Simulation summary

Crystal; Space group; System; Theory; Result; observed
monoclinic Hf3CN2; #12; point defect B_C, 1 out of 5; r2SCAN meta-GGA; "lattice constant a 5.599 Å; lattice constant b 9.722 Å; lattice constant c 3.239 Å; mean distance from the doped site to its 6 nearest neighbours 2.285 Å; change in volume per atom 0.743 %"; -
cubic CdSe; #216; -; DFT (PBE); "lattice constant a 6.202 Å; density 5.330 g/cm³; mean distance to the nearest neighbour 2.685 Å; mean distance from Se to its 4 nearest neighbours 2.685 Å"; a = 6.05 Å (cubic, 300 K), density = 5.674 g/cm³ (sphalerite)
trigonal CoRhAl; #156; -; DFT (PBEsol); "lattice constant a 2.697 Å; lattice constant c 6.015 Å; density 8.277 g/cm³; mean distance to the nearest neighbour 2.502 Å; shortest distance between two atoms 2.469 Å"; -
half-Heusler MgNiBi; F-43m; -; DFT (PBE); "lattice constant a 6.276 Å; density 7.844 g/cm³; mean distance to the nearest neighbour 2.718 Å; shortest distance between two atoms 2.718 Å"; a = 6.15 Å (C1)
tetragonal Si3Ge; #115; point defect Ga_Si (next to 4 Si), 1 out of 24; r2SCAN meta-GGA; "lattice constant a 3.889 Å; lattice constant c 5.494 Å; mean distance from the doped site to its 4 nearest neighbours 2.390 Å; change in volume per atom 0.445 %"; -
orthorhombic Ge2SSe; #26; -; rev-vdW-DF2; "lattice constant a 3.787 Å; lattice constant b 4.357 Å; lattice constant c 10.82 Å; density 4.767 g/cm³; mean distance to the nearest neighbour 2.486 Å; mean spacing of the layers 5.411 Å"; -
tetragonal Fe4Co; #87; -; DFT (PBE); "lattice constant a 6.373 Å; lattice constant c 2.848 Å; density 8.105 g/cm³; mean distance to the nearest neighbour 2.459 Å; shortest distance between two atoms 2.459 Å"; -
rhombohedral Li4Mg3Cd; #166; point defect Au_Mg (14-fold site), Au doping level: 16.7%; DFT-LDA; "lattice constant a 4.577 Å; lattice constant c 22.54 Å; mean distance from the doped site to its 14 nearest neighbours 2.938 Å; change in volume per atom -4.960 %"; -
rhombohedral CdSnP2; #160; -; DFT (PBEsol); "lattice constant a 4.167 Å; lattice constant c 20.21 Å; density 4.805 g/cm³; mean distance to the nearest neighbour 2.500 Å; shortest distance between two atoms 2.448 Å"; CdSnP2 (chalcopyrite, I-42d): density = 4.86 g/cm³ (from lattice constants)
HfZrO4; Pmmn; -; DFT-LDA; "lattice constant a 3.545 Å; lattice constant b 3.545 Å; lattice constant c 10.19 Å; density 8.657 g/cm³; mean distance to the nearest neighbour 2.063 Å; shortest distance between two atoms 2.057 Å"; -
orthorhombic FeCo2O4; #74; point defect Mn_Co (4-fold site), Mn doping level: 25%; r2SCAN meta-GGA; "lattice constant a 5.825 Å; lattice constant b 5.916 Å; lattice constant c 8.301 Å; mean distance from the doped site to its 4 nearest neighbours 1.998 Å; change in volume per atom 2.191 %"; -
Hf2ZrS6; -; point defect Sb_S (next to 3 Hf) in a sheet, 1 out of 18; DFT (PBEsol); "lattice constant a 3.607 Å; lattice constant b 18.73 Å; height between the outermost atoms 3.450 Å; mean distance from the doped site to its 3 nearest neighbours 2.945 Å; change in area per atom -0.420 %"; -
Ba2ZrSnO6; P4/mmm; N substituting for O (next to 1 Sn and 1 Zr), 1 in 24; DFT (PBEsol); "lattice constant a 5.872 Å; lattice constant c 4.167 Å; mean distance from the doped site to its 2 nearest neighbours 2.113 Å; change in volume per atom 0.556 %"; -
tetragonal Mg3ZnO4; #123; point defect F_O (site 3 of 3), 1-in-16 doping, with +1.6% equibiaxial strain parallel to (001); DFT (PBE); "lattice constant a 4.341 Å; lattice constant c 4.304 Å; mean distance from the doped site to its 6 nearest neighbours 2.264 Å; change in volume per atom 1.873 %"; -
zinc-blende SiGe; -; point defect As_Ge, As doping level: 6.25%; DFT (PBE); "lattice constant a 5.615 Å; mean distance from the doped site to its 4 nearest neighbours 2.465 Å; change in volume per atom 0.115 %"; -
ferroelectric LiNbO3; -; point defect Mo_Nb, 1 out of 8; DFT (PBEsol); "lattice constant a 5.129 Å; lattice constant c 13.78 Å; mean distance from the doped site to its 6 nearest neighbours 1.955 Å; change in volume per atom -0.425 %"; -
tetragonal Ga2S2Te; #109; -; r2SCAN meta-GGA; "lattice constant a 7.140 Å; lattice constant c 10.23 Å"; -
monoclinic Cd3TeS2; #8; point defect I_Te, 1 out of 6; r2SCAN meta-GGA; "lattice constant a 7.520 Å; lattice constant b 13.06 Å; lattice constant c 7.037 Å; mean distance from the doped site to its 4 nearest neighbours 3.080 Å; change in volume per atom 1.494 %"; -
TaWMoN3; P3m1; -; DFT (PBEsol); "lattice constant a 2.880 Å; lattice constant c 8.552 Å"; -
2H-SiC; -; point defect P_C, 1 out of 24; r2SCAN meta-GGA; "lattice constant a 3.097 Å; lattice constant c 5.095 Å; mean distance from the doped site to its 4 nearest neighbours 2.158 Å; change in volume per atom 2.401 %"; -
orthorhombic Ti6Mo6Al23Ga; #44; -; r2SCAN meta-GGA; "lattice constant a 7.856 Å; lattice constant b 11.58 Å; lattice constant c 12.08 Å"; -
ZrPtS2Se2; -; 2D slab; r2SCAN meta-GGA; "lattice constant a 3.679 Å; lattice constant b 6.112 Å; height between the outermost atoms 3.115 Å"; -
hexagonal ZrWAlC; #187; point defect Ta_Zr, 1 out of 8; r2SCAN meta-GGA; "lattice constant a 3.139 Å; lattice constant c 13.88 Å; mean distance from the doped site to its 3 nearest neighbours 2.176 Å; change in volume per atom -1.130 %"; -
monoclinic Cd4SSe2Te; #6; -; DFT (PBE); "lattice constant a 7.182 Å; lattice constant b 4.400 Å; lattice constant c 7.616 Å"; -